First-principles data

1. intermetallic ZrIr2Zn in Fm-3m, substitutional Pd on the Ir site (PdIr), 1/16 substitution: PET-MAD-S 1.6 (machine-learned potential) substitution energy E_sub -0.01 eV
2. VSn2Se6 (vanadium tin selenide) in R-3, two-dimensional structure, 1 layer thick: r2SCAN+D3(BJ) (remark: not the ground state; doubtful) formation energy from the elements -0.40 eV/atom
3. TaNbGe (tantalum niobium germanide) in Pnma: SevenNet-l3i5 (machine-learned potential) formation energy from the elements -0.37 eV/atom
4. FrCu3S2 (francium copper sulfide) in P-3m1, substitutional Mg on the Cu site (MgCu), 1/18 substitution: hybrid DFT (HSE06) (remark: doubtful) total spin magnetic moment of the cell 1 μB
5. MoNiSi (molybdenum nickel silicide) in Pnma, (100) surface plane, 8.9 Å slab: SOGGA (remark: doubtful: it includes the strain energy of another functional's geometry) surface energy σ 3.38 J m⁻²
6. Co7Al11Ge in P1, middle pair: hybrid DFT (HSE06) (remark: doubtful: it includes the strain energy of another functional's geometry) pair interaction energy (negative = attractive) 0.332 eV
7. intermetallic CuHf2Bi3 in P-4m2, substitutional Hg on the Cu site (HgCu), 1/4 substitution: r2SCAN+SOC electronic density of states near the Fermi level (within about 0.4 eV) 0.503 states/eV per atom
8. ordered In0.5Ga0.5Se in Pmma: r2SCAN+D3(BJ) computed minimum direct energy gap 1.059 eV
9. Ag3Te2 (silver telluride) in P-421m, (001) surface plane, 15.4 Å slab: hybrid DFT (HSE06) electronic density of states near the Fermi level (within about 0.2 eV) 0.553 states/eV per atom
10. intermetallic YPd5Al2 in I4/mmm, (100) surface plane, 10.2 Å slab: hybrid DFT (HSE06) electronic density of states near the Fermi level (within about 0.2 eV) 0.328 states/eV per atom
11. intermetallic YNi4ZnSn2 in R-3m: SevenNet-0 (machine-learned potential) formation energy from the elements -0.36 eV/atom
12. InSbS in C2/m, sheet, 4 layers: HSE06+D3 computed minimum direct energy gap 1.995 eV, direction-averaged hole mass mh (harmonic mean) 3.558 m_e